Calculated properties

When an H on metal at interstitial H (charge -1) in amorphous phase of In-Ga-Zn-O with 1:2:1 cation stoichiometry is calculated with r2SCAN meta-GGA (remark: such values missed their lab check, which had only other elements; a learned potential made the glass; most sites include a lasting rearrangement of the glass; most sites probably have a lower form), the average absolute value of C_Q(²H) across 31 sites is 0.066 MHz, the ²H quadrupole coupling e²qQ/h (C_Q), smallest magnitude among 31 sites is 0.031 MHz, the max. absolute ²H QCC (C_Q, 31 sites) is 0.102 MHz, the site-to-site variation in the absolute ²H quadrupole coupling constant C_Q (1σ, 31 sites) is 0.016 MHz, the size of the quadrupole coupling C_Q of ²H, mean over the 7 sites where it's bonded to 1 Ga is 0.075 MHz and the ²H quadrupole coupling constant magnitude C_Q averaged over the 11 sites where the ²H bonds to 1 Ga and 1 Zn is 0.061 MHz. We ran HSE06 on r2SCAN geometries on a hydroxyl's H at interstitial H (charge +1) in amorphous ternary oxide containing indium and zinc in a mole ratio of 2 to 1 (remark: such values missed their lab check, which had only other elements; a learned potential made the glass; some sites aren't minima in HSE06; some sites include a lasting rearrangement of the glass) and found that its average absolute value of C_Q(²H) across 32 sites is 0.235 MHz, its ²H quadrupole coupling e²qQ/h (C_Q), smallest magnitude among 32 sites is 0.143 MHz, its max. absolute ²H QCC (C_Q, 32 sites) is 0.305 MHz, its site-to-site variation in the absolute ²H quadrupole coupling constant C_Q (1σ, 32 sites) is 0.041 MHz, its average of abs(C_Q) for hydrogen-2 over the 5 sites where the O it is bound to is bonded to 2 In is 0.212 MHz and its avg. absolute ²H QCC (C_Q, 10 sites, attached O bonded to 2 In + 1 Zn) is 0.227 MHz. When a hydroxyl's H at interstitial H (charge -1; with two electrons trapped on metals) in amorphous ternary oxide containing indium and gallium in a mole ratio of 2 to 1 is calculated with HSE06 on r2SCAN geometries (remark: such values missed their lab check, which had only other elements; a learned potential made the glass; most sites may ionize in a larger cell; some sites aren't minima in HSE06; some sites include a lasting rearrangement of the glass; most sites are probably less stable than at charge +1), the average of abs(C_Q) for hydrogen-2 over the 14 sites where the O it is bound to is bonded to 3 In is 0.237 MHz and the avg. absolute ²H QCC (C_Q, 4 sites, attached O bonded to 1 In + 1 Ga) is 0.248 MHz.